Crystal; Space group; System; Method; Remark; Result
the gas-phase dissociative electron attachment e⁻ + PH2(OtBu) → PH2⁻ + OtBu; -; -; ωB97M-V//ωB97X-D3(BJ); not checked against measurements; 0 K thermochemical limit for the reaction 2.16 eV
ZrCp(NMe2)3 adsorbed on amorphous InGaZnO4 with 6.9 OH per nm²; -; coverage 0.86 per nm², reacted: ZrC11H24N3 (with H from the surface, on Ga and O); RPBE-D3//r2SCAN+rVV10; "not checked against measurements; one small patch, and a learned potential made the glass; the surface is metastable, as it has a lower form; other products may be lower"; reactive adsorption energy from the gas (negative if exothermic) -2.25 eV
β-silicon nitride; P6_3/m, #176; complex of B on the Si site and C on the Si site (B_Si–C_Si), global-minimum configuration found for each charge state; HSE; not checked against measurements; "ΔV_rel (q = +1, E_F = E_V) -10.4 Å³; ΔV_rel (q = +1, E_F = E_C) -8.2 Å³"
gas-phase dissociation SiEt2Cl2⁺ → SiEt2Cl⁺ + Cl; -; -; ωB97M-V//ωB97X-D3(BJ); not checked against measurements; reaction energy for dissociation at 0 K 1.88 eV
amorphous HfO2 with 6.7 F/nm²; -; reaction HfH3* + F* + H2(g) → HfH4* + HF(g) at a top Hf atom (originally bonded to 5 F and 1 O), 1.19 nm^2 surface supercell; r2SCAN+rVV10; "not checked against measurements; one patch of a glass that a learned potential made; the surface is metastable, as it has a lower form"; reaction energy of the ligand's uptake 2.24 eV
an adlayer of NH2 on Mo/Si-terminated tetragonal MoSi2(110); -; 1.25 nm² cell; rev-vdW-DF2; -; "work function at a coverage of 0.8 per nm² 4.15 eV; layer-averaged Bader charge of the adsorbates at a surface density of 0.8 nm⁻² -0.70 e; work function at a coverage of 3.2 per nm² 3.38 eV; layer-averaged Bader charge of the adsorbates at a surface density of 3.2 nm⁻² -0.71 e; work function at a coverage of 5.6 per nm² 2.97 eV; layer-averaged Bader charge of the adsorbates at a surface density of 5.6 nm⁻² -0.73 e"
clean Ru(0001) surface; -; inhibitor layer of 1,2,4-triazole (bound by triazole → C2H3N3*), supercell area 1.57 nm², surface density 0.6 molecules per nm²; r2SCAN+rVV10; -; "average length of the C–Ru bonds anchoring the molecules to the surface 2.19 Å; average length of the N–Ru bonds anchoring the molecules to the surface 2.09 Å; average Bader charge on each molecule's largest adsorbed fragment -1.08 e; change in cell dipole moment relative to the uninhibited surface, positive with the positive end outward 0.55 e Å"
gaseous MoOClI; -; name: chloroiodooxomolybdenum; r2SCAN-D4//ωB97X-D3(BJ); not checked against measurements; "VIE 8.75 eV; adiabatic ionization potential 8.65 eV; adiabatic electron affinity EA_ad 2.00 eV"